Calculated properties

When VZr$_{9}$O$_{20}$ (P1, triclinic) is calculated with r2SCAN+U, the occupation n_4d per Zr atom is 1.7, the centre of gravity of the occupied Zr 4d states with respect to the top of the valence band is -4.16 eV, the occupation n_3d per V atom is 2.9, the centre of gravity of the occupied V 3d states with respect to the top of the valence band is -3.25 eV, the occupation n_2p per O atom is 4.9 and the centre of gravity of the occupied O 2p states with respect to the top of the valence band is -3.22 eV.

We ran r²SCAN on Ca2Cu3ZnSn4 (P-4m2) and found that its occupation n_3d per Cu atom is 9.8, its DOS-weighted average of E − E$_{F}$ over occupied Cu 3d states is -3.28 eV, its occupation n_3d per Zn atom is 10, its DOS-weighted average of E − E$_{F}$ over occupied Zn 3d states is -7.59 eV, its occupation n_5s per Sn atom is 1.6 and its DOS-weighted average of E − E$_{F}$ over occupied Sn 5s states is -7.56 eV.

We ran r2SCAN+U on UInBr$_{6}$ (R$\bar{3}$, rhombohedral) and found that its occupation n_4p per Br atom is 5.2 and its centre of gravity of the occupied Br 4p states with respect to the top of the valence band is -2.17 eV.

We ran r²SCAN on Y8Ge5S (I-4) and found that its occupation n_3p per S atom is 4.7 and its DOS-weighted average of E − E$_{F}$ over occupied S 3p states is -5.13 eV.

We ran r2SCAN+rVV10 on TcKP (P4/nmm, tetragonal) and found that its occupation n_3p per K atom is 6.0, its DOS-weighted average of E − E$_{F}$ over occupied K 3p states is -15.28 eV, its occupation n_4d per Tc atom is 6.3, its DOS-weighted average of E − E$_{F}$ over occupied Tc 4d states is -2.51 eV, its occupation n_3p per P atom is 3.8 and its DOS-weighted average of E − E$_{F}$ over occupied P 3p states is -3.78 eV.

When Sn6As2Se3S (C2/m) is calculated with r2SCAN+rVV10, the occupation n_5s per Sn atom is 1.8, the DOS-weighted average of E − E$_{F}$ over occupied Sn 5s states is -6.20 eV, the occupation n_5p per Sn atom is 1.9, the occupation n_4s per As atom is 1.6, the DOS-weighted average of E − E$_{F}$ over occupied As 4s states is -10.85 eV and the occupation n_4p per As atom is 3.7.

When Ba2Rh3IrSn4 (P-4m2) is calculated with r²SCAN, the occupation n_5s per Sn atom is 1.5, the DOS-weighted average of E − E$_{F}$ over occupied Sn 5s states is -7.68 eV, the occupation n_5p per Sn atom is 2.8 and the DOS-weighted average of E − E$_{F}$ over occupied Sn 5p states is -3.03 eV.

When ScZrPd4Ga2 (P-6m2) is calculated with r²SCAN, the occupation n_4s per Ga atom is 1.2, the DOS-weighted average of E − E$_{F}$ over occupied Ga 4s states is -6.80 eV, the occupation n_4p per Ga atom is 2.3 and the DOS-weighted average of E − E$_{F}$ over occupied Ga 4p states is -3.05 eV.